Relaxed structures from a DFT study of Mg on Ge's site in GeO2 (P3121)

They can include metastable forms and reference structures, such as a clean host or a free molecule. Learned potentials proposed many of the starting structures, and made any amorphous part.

A periodic cell (Ge41MgO84, charge -2), relaxed in DD-r2SCAN (33.9% exact exchange):
126
Lattice="-2.4979 4.3265 -11.2657 12.4895 -4.3265 0 -9.9916 -8.653 0" pbc="T T T"
Ge 1.349 -6.327 -11.262
Ge -3.637 -6.273 -11.217
Ge -1.155 -1.913 -11.215
O -4.286 -4.734 -10.759
O -6.795 -0.461 -10.754
O 3.289 -0.442 -10.767
O 8.203 -0.148 -10.789
O -9.148 -4.781 -10.716
O 0.767 -4.802 -10.712
O -1.785 -0.428 -10.672
O 1.269 1.268 -9.966
O 1.283 -7.395 -9.915
O -6.257 -3.023 -9.905
O -1.22 -3.042 -9.906
O 3.759 -3.017 -9.945
O -3.809 -7.236 -9.803
O -3.822 1.349 -9.758
Ge -10.212 -4.383 -9.418
Ge -5.245 -4.319 -9.388
Ge -0.222 -4.333 -9.379
Ge 4.761 -4.3 -9.392
Ge 2.289 -0.006 -9.432
Ge -2.836 0.077 -9.361
Ge 7.268 0.081 -9.435
O -3.727 -1.342 -8.861
O 1.295 -1.305 -8.896
O 6.232 -1.206 -8.872
O -6.262 -5.597 -8.843
O -1.232 -5.612 -8.834
O 3.738 -5.573 -8.836
O -1.21 3.005 -8.83
O -9.244 -3.88 -8.064
O 5.76 -3.841 -8.067
O 3.241 0.451 -8.063
O -1.839 -8.179 -7.969
O -4.256 -3.908 -8.032
O 0.769 -3.878 -8.037
O -1.75 0.385 -8.007
Ge 6.412 -2.317 -7.583
Ge -6.138 -6.69 -7.515
Ge -1.161 -6.69 -7.484
Ge 3.845 -6.691 -7.526
Ge -3.623 -2.386 -7.514
Ge 1.38 -2.352 -7.528
Ge -1.148 1.906 -7.505
O 0.463 -6.904 -6.951
O -7.017 -2.574 -7.004
O -2.011 -2.63 -6.962
O 2.998 -2.579 -6.99
O 7.987 -2.591 -6.955
O 0.481 1.708 -6.964
O -4.533 -6.919 -6.947
O -7.026 -6.064 -6.172
O 2.976 -6.089 -6.159
O -4.512 -1.775 -6.159
O 10.49 -1.752 -6.151
O 0.484 -1.693 -6.211
O 5.523 -1.725 -6.207
O -2.029 -6.018 -6.145
Ge 3.912 -1.944 -5.668
Ge -8.638 -6.31 -5.622
Ge -3.645 -6.274 -5.619
Ge 1.354 -6.282 -5.61
Ge 6.352 -6.304 -5.642
Ge -1.123 -1.954 -5.644
Ge 8.868 -1.966 -5.618
O -1.712 -9.092 -5.075
O 3.239 -9.126 -5.069
O -4.284 -4.77 -5.091
O 0.766 -4.766 -5.068
O 5.745 -4.79 -5.102
O -1.762 -0.452 -5.102
O 3.303 -0.423 -5.135
O -8.716 -7.398 -4.286
O -3.724 -7.359 -4.276
O 1.252 -7.376 -4.276
O -6.304 -3.074 -4.32
O -1.201 -3.035 -4.312
O 3.806 -3.019 -4.324
O 8.742 -3.047 -4.281
Ge 4.779 -4.313 -3.753
Ge 2.289 -0.044 -3.782
Ge 2.248 -8.668 -3.729
Ge -2.707 -8.641 -3.741
Ge 9.725 -4.365 -3.748
Ge -5.274 -4.327 -3.743
Ge -0.191 -4.279 -3.698
O 8.704 -5.647 -3.252
O 1.348 -1.388 -3.314
O 1.245 -9.952 -3.193
O -6.265 -5.647 -3.238
O -1.204 -5.588 -3.205
O 3.751 -5.582 -3.208
O 6.286 -1.282 -3.204
O -6.733 -8.236 -2.424
O -1.727 -8.177 -2.404
O 3.23 -8.179 -2.396
O -4.328 -3.888 -2.393
O 0.853 -3.884 -2.399
O 5.795 -3.879 -2.428
O 10.717 -3.88 -2.426
Ge -6.14 -6.715 -1.887
Ge -1.122 -6.658 -1.858
Ge 3.837 -6.66 -1.859
Ge -3.519 -2.418 -1.898
Ge 6.399 -2.369 -1.863
Ge 1.316 -11.039 -1.837
Ge 1.443 -2.34 -1.841
O -1.926 -2.65 -1.506
O 3.141 -2.605 -1.465
O 2.956 -11.23 -1.35
O -4.52 -6.934 -1.347
O 0.487 -6.895 -1.305
O 5.459 -6.907 -1.349
O 8.015 -2.592 -1.326
O 8.012 -6.088 -0.583
O -4.452 -10.402 -0.504
O 0.458 -10.308 -0.53
O -7.025 -6.097 -0.542
O -2.03 -6.068 -0.519
O 2.966 -6.034 -0.509
O 0.772 -1.636 -0.494
Ge -3.649 -6.29 0.001
Ge 6.411 -6.287 -0.045
Ge 3.885 -1.977 -0.048
Mg -1.056 -1.836 -0.007

A periodic cell (Ge41MgO84), relaxed in r2SCAN:
126
Lattice="-2.4937 4.3191 -11.3492 12.4683 -4.3191 0 -9.9746 -8.6383 0" pbc="T T T"
Ge 1.396 -6.25 -11.347
Ge -1.171 -1.838 -11.322
O -9.063 -4.706 -10.811
O 0.763 -4.708 -10.837
O -6.687 -0.548 -10.769
O 3.315 -0.444 -10.819
O -1.826 -0.3 -10.8
O 7.33 0.533 -10.759
O -4.015 -5.415 -10.347
O -6.109 -3.288 -10.158
O 8.699 -1.622 -10.061
O 1.226 -7.374 -10.021
O 3.749 -3.068 -9.967
O -1.318 -2.983 -9.998
O 1.252 1.282 -9.978
O -4.178 1.307 -9.862
Ge 4.751 -4.39 -9.451
Ge -10.165 -4.336 -9.512
Ge -0.279 -4.289 -9.492
Ge 2.264 -0.04 -9.482
Ge -5.168 -4.521 -9.393
Ge -2.852 0.127 -9.449
Ge 7.533 -0.439 -9.311
O -1.265 -5.658 -9.02
O 3.691 -5.68 -8.954
O 1.23 -1.357 -8.998
O -3.849 -1.229 -8.974
O -1.191 2.98 -9
O -6.345 -5.652 -8.803
O 6.142 -1.292 -8.763
O -9.273 -3.927 -8.058
O -4.207 -3.888 -8.082
O 0.67 -3.903 -8.072
O 3.229 0.322 -8.063
O -1.854 0.499 -8.066
O -1.635 -8.263 -8.022
O 5.718 -3.994 -8.039
Ge -1.097 -6.654 -7.593
Ge 3.84 -6.715 -7.551
Ge 1.34 -2.369 -7.579
Ge -3.657 -2.308 -7.603
Ge -1.114 2 -7.571
Ge -6.147 -6.788 -7.492
Ge 6.304 -2.472 -7.45
O -4.458 -6.977 -7.084
O 0.553 -6.816 -7.08
O -6.963 -2.61 -7.084
O -1.996 -2.481 -7.108
O 2.974 -2.639 -7.031
O 7.983 -2.616 -6.985
O 0.509 1.705 -7.013
O 0.51 -10.251 -6.231
O -1.986 -6.027 -6.231
O 3.038 -6.014 -6.165
O -4.494 -1.691 -6.198
O 0.497 -1.63 -6.241
O -6.946 -6.142 -6.09
O 5.476 -1.809 -6.081
Ge -3.621 -6.304 -5.693
Ge 6.33 -6.275 -5.683
Ge 1.373 -6.179 -5.673
Ge -1.137 -1.897 -5.701
Ge -8.618 -6.277 -5.631
Ge 3.799 -1.979 -5.636
Ge 8.878 -1.929 -5.637
O 3.339 -8.99 -5.175
O -4.286 -4.771 -5.208
O 5.709 -4.735 -5.154
O 3.276 -0.379 -5.187
O -1.746 -9.032 -5.14
O 0.792 -4.637 -5.136
O -1.727 -0.365 -5.099
O -1.291 -3.003 -4.368
O -8.789 -7.342 -4.256
O -3.757 -7.349 -4.295
O 1.206 -7.303 -4.339
O -6.299 -3.045 -4.329
O 3.671 -3.038 -4.257
O 8.808 -2.936 -4.208
Ge 2.288 -8.566 -3.847
Ge -5.273 -4.359 -3.821
Ge 4.724 -4.332 -3.762
Ge 2.259 -0.009 -3.805
Ge -2.718 -8.638 -3.742
Ge 9.714 -4.348 -3.727
Ge -0.206 -4.215 -3.744
O 1.322 -9.98 -3.466
O 1.33 -1.411 -3.412
O -6.305 -5.661 -3.291
O -1.234 -5.568 -3.313
O 3.699 -5.646 -3.254
O 8.586 -5.573 -3.266
O 6.289 -1.337 -3.194
O -6.741 -8.251 -2.405
O -1.706 -8.192 -2.387
O 3.155 -8.205 -2.373
O -4.296 -3.957 -2.443
O 5.747 -3.952 -2.396
O 0.788 -3.851 -2.367
O 10.762 -3.905 -2.311
Ge 1.447 -10.907 -2.016
Ge -6.109 -6.707 -1.905
Ge -1.086 -6.621 -1.937
Ge -3.589 -2.434 -1.95
Ge 1.451 -2.288 -1.869
Ge 3.806 -6.668 -1.841
Ge 6.41 -2.441 -1.843
O -1.951 -2.491 -1.58
O 3.026 -11.233 -1.377
O -4.452 -6.946 -1.425
O 0.556 -6.819 -1.397
O 3.127 -2.628 -1.41
O 5.443 -6.97 -1.34
O 8.04 -2.816 -1.328
O 0.51 -10.137 -0.763
Mg -1.121 -1.031 -0.746
O 0.727 -1.379 -0.642
O 8.012 -6.143 -0.531
O -6.934 -6.029 -0.515
O -1.939 -6.04 -0.529
O 2.986 -5.954 -0.468
O -4.367 -10.414 -0.445
Ge -0.879 -10.915 -0.058
Ge -3.57 -6.368 -0.031
Ge 6.377 -6.328 -0.009
Ge 3.92 -1.964 -0.008

A periodic cell (Ge41MgO84, charge -1, net moment 1 μB), relaxed in r2SCAN:
126
Lattice="-2.4937 4.3191 -11.3492 12.4683 -4.3191 0 -9.9746 -8.6383 0" pbc="T T T"
Ge -1.141 -1.976 -11.347
Ge 3.872 -2.003 -11.298
Ge -6.115 -1.91 -11.345
Ge -3.581 2.455 -11.313
O -4.312 -4.541 -10.96
O -9.203 -4.72 -10.836
O 0.76 -4.72 -10.822
O 3.226 -0.454 -10.836
O -6.759 -0.371 -10.843
O -1.73 -0.418 -10.842
O 8.301 -0.318 -10.786
O 1.232 -7.34 -9.972
O -4.032 -7.113 -10.016
O 3.637 -3.107 -9.966
O -1.289 -3.033 -9.962
O -3.744 1.324 -9.984
O 1.22 1.298 -9.988
O -6.257 -2.918 -9.926
Ge -10.21 -4.33 -9.459
Ge -5.231 -4.271 -9.5
Ge -2.729 0.014 -9.473
Ge 2.256 -0.001 -9.46
Mg 6.889 0.005 -9.459
Ge 4.723 -4.365 -9.426
Ge -0.247 -4.333 -9.445
O 3.698 -5.715 -8.98
O -3.761 -1.297 -8.965
O -1.263 2.992 -8.966
O -1.248 -5.657 -8.944
O -6.324 -5.511 -8.937
O 5.93 -1.513 -8.914
O 1.213 -1.289 -8.923
O -1.678 -8.32 -8.124
O -9.242 -3.953 -8.052
O -4.211 -3.91 -8.116
O 0.736 -3.902 -8.064
O -1.733 0.394 -8.084
O 3.238 0.453 -8.093
O 5.668 -4.099 -7.983
Ge -1.088 -6.773 -7.604
Ge 3.867 -6.724 -7.564
Ge -6.104 -6.635 -7.619
Ge 6.263 -2.48 -7.575
Ge -3.621 -2.361 -7.585
Ge 1.36 -2.36 -7.551
Ge -1.142 1.95 -7.567
O -4.462 -6.896 -7.096
O 0.573 -6.92 -7.071
O 7.943 -2.702 -7.079
O -6.968 -2.683 -7.023
O -1.976 -2.581 -7.048
O 3.004 -2.608 -7.039
O 0.504 1.714 -7.044
O 0.465 -10.359 -6.211
O -1.94 -6.1 -6.217
O -6.947 -6.028 -6.203
O 3.042 -6.031 -6.183
O -4.475 -1.714 -6.203
O 0.514 -1.695 -6.17
O 5.527 -1.879 -6.079
Ge -8.592 -6.261 -5.687
Ge -3.599 -6.261 -5.717
Ge 1.389 -6.262 -5.68
Ge 6.352 -6.287 -5.674
Ge 8.778 -1.986 -5.735
Ge -1.137 -1.926 -5.661
Ge 3.859 -1.999 -5.638
O -1.809 -9.07 -5.22
O 3.249 -9.04 -5.163
O -4.186 -4.707 -5.18
O 0.769 -4.714 -5.17
O 5.724 -4.756 -5.142
O -1.748 -0.385 -5.128
O 3.258 -0.436 -5.147
O -8.729 -7.321 -4.302
O -3.783 -7.311 -4.331
O 1.239 -7.319 -4.292
O 3.645 -3.078 -4.273
O -6.216 -3.02 -4.279
O -1.27 -3.008 -4.294
O 8.662 -3.01 -4.316
Ge -2.773 -8.638 -3.826
Ge 2.25 -8.645 -3.782
Ge -5.169 -4.319 -3.784
Ge -0.229 -4.312 -3.792
Ge 4.731 -4.344 -3.765
Ge 9.701 -4.289 -3.763
Ge 2.256 -0.003 -3.786
O 1.217 -9.953 -3.288
O -6.209 -5.624 -3.279
O -1.261 -5.621 -3.295
O 8.691 -5.617 -3.256
O 1.213 -1.299 -3.264
O 6.119 -1.253 -3.284
O 3.727 -5.666 -3.241
O -1.754 -8.218 -2.468
O 3.245 -8.265 -2.393
O -6.736 -8.228 -2.399
O -4.17 -3.913 -2.404
O 0.761 -3.914 -2.408
O 5.741 -3.898 -2.412
O 10.666 -3.875 -2.366
Ge 1.307 -10.961 -1.854
Ge -6.108 -6.685 -1.893
Ge -1.146 -6.687 -1.911
Ge 3.879 -6.73 -1.863
Ge -3.599 -2.351 -1.868
Ge 1.383 -2.37 -1.89
Ge 6.351 -2.337 -1.927
O 8.024 -2.457 -1.505
O 2.961 -11.234 -1.362
O 5.527 -6.956 -1.358
O -4.47 -6.93 -1.359
O 0.499 -6.934 -1.384
O 3.04 -2.598 -1.402
O -1.941 -2.511 -1.362
O -1.991 -5.971 -0.557
O -4.451 -10.358 -0.512
O 0.462 -10.236 -0.52
O 3.009 -6.075 -0.496
O -6.984 -6.02 -0.538
O 8 -6.043 -0.49
O 0.576 -1.725 -0.488
Ge 3.845 -10.59 -0.001
Ge -1.214 -10.477 -0.016
Ge 3.875 -1.949 -0.008

A periodic cell (Ge41MgO84, charge -2), relaxed in r2SCAN:
126
Lattice="-2.4937 4.3191 -11.3492 12.4683 -4.3191 0 -9.9746 -8.6383 0" pbc="T T T"
Ge -3.624 -6.254 -11.301
Ge 1.352 -6.304 -11.346
Ge -1.151 -1.899 -11.298
O -4.275 -4.687 -10.858
O -6.781 -0.42 -10.859
O 3.284 -0.404 -10.872
O 8.196 -0.12 -10.877
O -9.117 -4.726 -10.808
O 0.769 -4.748 -10.817
O -1.783 -0.384 -10.776
O 1.247 -7.361 -9.965
O -6.282 -3 -9.956
O -1.258 -3.018 -9.953
O 3.72 -2.993 -9.994
O 1.229 1.285 -10.014
O -3.835 -7.207 -9.859
O -3.856 1.36 -9.821
Ge -10.203 -4.374 -9.486
Ge -5.246 -4.313 -9.457
Ge 4.745 -4.294 -9.46
Ge 2.275 -0.007 -9.503
Ge 7.249 0.081 -9.505
Ge -0.231 -4.325 -9.449
Ge -2.85 0.078 -9.43
O -3.756 -1.367 -8.954
O 1.256 -1.323 -8.984
O 6.183 -1.219 -8.956
O -6.294 -5.604 -8.931
O -1.263 -5.625 -8.926
O 3.696 -5.584 -8.925
O -1.254 2.983 -8.927
O -9.236 -3.913 -8.09
O -4.25 -3.945 -8.065
O 0.769 -3.912 -8.072
O 5.756 -3.877 -8.101
O 3.237 0.409 -8.1
O -1.836 -8.205 -8.003
O -1.75 0.349 -8.048
Ge -6.124 -6.687 -7.571
Ge 3.841 -6.688 -7.578
Ge -3.612 -2.393 -7.572
Ge 1.386 -2.357 -7.583
Ge 6.411 -2.322 -7.638
Ge -1.145 1.898 -7.563
Ge -1.152 -6.689 -7.539
O -6.971 -2.592 -7.079
O 3.031 -2.598 -7.067
O -4.492 -6.932 -7.022
O 0.501 -6.913 -7.026
O -1.971 -2.648 -7.04
O 8.014 -2.614 -7.025
O 0.514 1.692 -7.049
O 0.532 -10.362 -6.174
O 3.007 -6.052 -6.176
O -6.981 -6.032 -6.192
O -1.991 -5.987 -6.169
O -4.467 -1.749 -6.182
O 0.521 -1.668 -6.232
O 5.554 -1.706 -6.224
Ge -8.623 -6.288 -5.668
Ge -3.634 -6.254 -5.662
Ge 6.348 -6.285 -5.685
Ge 8.859 -1.953 -5.655
Ge -1.115 -1.943 -5.688
Ge 3.915 -1.934 -5.709
Ge 1.356 -6.258 -5.649
O -4.276 -4.72 -5.154
O 5.738 -4.739 -5.168
O -1.755 -0.409 -5.165
O 3.299 -0.384 -5.195
O 3.236 -9.065 -5.133
O -1.706 -9.034 -5.133
O 0.76 -4.712 -5.133
O -8.744 -7.368 -4.301
O -3.755 -7.326 -4.283
O 1.214 -7.338 -4.28
O -6.328 -3.046 -4.327
O -1.244 -3.008 -4.32
O 3.763 -2.996 -4.33
O 8.697 -3.022 -4.283
Ge 2.234 -8.652 -3.758
Ge -2.715 -8.625 -3.767
Ge 9.703 -4.36 -3.775
Ge -5.275 -4.32 -3.77
Ge 4.763 -4.307 -3.781
Ge 2.271 -0.043 -3.814
Ge -0.204 -4.268 -3.723
O 1.31 -1.406 -3.363
O -6.292 -5.657 -3.288
O 8.662 -5.66 -3.296
O -1.24 -5.598 -3.254
O 3.711 -5.594 -3.255
O 6.236 -1.299 -3.253
O 1.21 -9.958 -3.25
O -6.728 -8.26 -2.419
O -1.726 -8.204 -2.394
O 3.224 -8.208 -2.388
O -4.321 -3.927 -2.386
O 0.855 -3.917 -2.396
O 5.795 -3.918 -2.426
O 10.709 -3.92 -2.416
Ge 1.318 -11.026 -1.853
Ge -6.126 -6.711 -1.903
Ge -1.116 -6.654 -1.872
Ge 3.835 -6.659 -1.87
Ge -3.501 -2.43 -1.913
Ge 6.392 -2.375 -1.878
Ge 1.444 -2.34 -1.854
O -1.89 -2.673 -1.524
O 3.166 -2.621 -1.492
O 2.986 -11.228 -1.386
O -4.479 -6.947 -1.382
O 5.483 -6.922 -1.384
O 8.037 -2.605 -1.36
O 0.52 -6.904 -1.339
O 8.036 -6.058 -0.565
O -4.413 -10.367 -0.486
O 0.49 -10.255 -0.522
O -6.976 -6.062 -0.522
O -1.993 -6.033 -0.498
O 2.995 -6.003 -0.488
O 0.792 -1.612 -0.488
Ge -3.639 -6.272 0
Ge 6.409 -6.271 -0.046
Ge 3.881 -1.964 -0.047
Mg -1.051 -1.829 -0.005
